rev-vdW-DF2//r2SCAN+rVV10 predicts that the reaction [C4H9S]* + SiH3(NSi2H6) → NSi2H6* + [C4H9S]SiH3 at a full inhibitor layer of butanethiol (bound by BuSH → C4H9S* + ½ H2; 5.6 per nm²) on bare TiN(100) surface (slab cell with a surface area of 1.78 nm²) (remark: not checked against measurements; from a constrained structure, not a true saddle; the reference layer relaxed to a lower form) has a ΔETS (vs. separated reactants) of 4.40 eV and an activation energy Ea referenced to the adsorbed state of 4.71 eV.

transition-state theory on rev-vdW-DF2//r2SCAN+rVV10 predicts that HfCl4 adsorbed on a full inhibitor layer of ethanol (bound by EtOH → C2H5O* + ½ H2; 5.7 per nm²) on clean ruthenium (0001) surface (supercell area 1.57 nm², p_gas = 10 Pa) (remark: not checked against measurements; it binds more strongly between the inhibitors; with estimated vibrations) has a log10 of the equilibrium fractional coverage by the intact molecule at 250 °C, ignoring reactions of -10.4.

HSE06-D3(BJ)//r2SCAN+rVV10 gives the reaction O-H* + HfCl4 → O-HfCl3* + HCl at a full inhibitor layer of butanethiol (bound by BuSH + OH* → C4H9S* + H2O; 3.8 per nm²), less one molecule per cell, on OH-covered m-HfO2(-111) (terminal hydroxyls: 2.3 nm⁻², bridging hydroxyls: 2.3 nm⁻²) (slab cell with a surface area of 1.31 nm²) (remark: not checked against measurements; from a constrained structure, not a true saddle) a ΔETS (vs. separated reactants) of -1.66 eV, an activation energy Ea referenced to the adsorbed state of 0.70 eV and a transition-state destabilization by the inhibitor (positive if raised), inhibited minus uninhibited surface at their respective best sites of 0.99 eV.

optB88-vdW//r2SCAN+rVV10 predicts that the reaction [C2H2N3]* + Ru(tmm)(CO)3 → [C2H2N3]Ru(tmm)(CO)2* + CO (Ru(tmm)(CO)3 = tricarbonyl(trimethylenemethane)ruthenium) at a full inhibitor layer of 1,2,4-triazole (bound by triazole → C2H2N3* + ½ H2; 5.4 per nm²), less one molecule per cell, on clean copper (111) surface (slab cell with a surface area of 1.48 nm²) (remark: not checked against measurements; a spectator ligand has slipped on or left its metal; an unconfirmed saddle; its electronic state is in doubt; the top may be a constrained point on the way into the layer) has a ΔETS (vs. separated reactants) of 0.72 eV and an activation energy Ea referenced to the adsorbed state of 1.43 eV.

transition-state theory on optB88-vdW//r2SCAN+rVV10 predicts that the reaction MoO2Br2 → MoO2Br* + Br* at a full inhibitor layer of (dimethylamino)trimethylsilane (bound by SiMe3(NMe2) → SiC5H14N* + ½ H2; 2.0 per nm²), less one molecule per cell, on clean tungsten (110) surface (supercell area 1.48 nm², p_gas = 10 Pa) (remark: not checked against measurements; with estimated vibrations) has a base-10 logarithm of the unimolecular rate constant from the adsorbed state in s⁻¹ at 400 °C of 13.1.

transition-state theory on HSE06-D3(BJ)//r2SCAN+rVV10 gives the reaction Cl* + Hf(NMe2)4 → NMe2* + HfCl(NMe2)3 (Hf(NMe2)4 = tetrakis(dimethylamido)hafnium) on β-Si3N4(0001) with Cl and NH coverages of 6.0 and 6.0 nm⁻² (supercell area 1.50 nm², p_gas = 10 Pa) (remark: not checked against measurements) a base-10 logarithm of the product desorption rate constant in s⁻¹ at 250 °C of 12.4.

transition-state theory on r2SCAN+rVV10 gives H2O adsorbed on a full inhibitor layer of butyl(dimethylamino)dimethylsilane (bound by SiMe2(nBu)(NMe2) + H* → SiC6H15* + C2H7N; 2.1 per nm²) on amorphous SiO2 with 4.1 OH per nm² (1.45 nm² cell) (remark: this method missed its lab check on layers' densities and losses; one patch of a glass that a learned potential made; the slab has a lower form) an activation energy of non-dissociative desorption at 250 °C (Arrhenius) of 0.45 eV, a log₁₀ of the Arrhenius prefactor for desorption of the intact molecule, in s⁻¹, at 250 °C of 16.8, a log10 k_des (k_des in s⁻¹) for desorption of the intact molecule at 150 °C of 11.4 and a log10 k_des (k_des in s⁻¹) for desorption of the intact molecule at 250 °C of 12.5.

r2SCAN+rVV10 gives the reaction CoCp2 → C10H9Co* + H* (by C-H scission; CoCp2 = bis(cyclopentadienyl)cobalt) on bare Mo(110) (1.12 nm² cell) (remark: not checked against measurements) a ΔEr for forming the adsorbed products from the non-interacting reactants, with the surface annealed of -4.95 eV.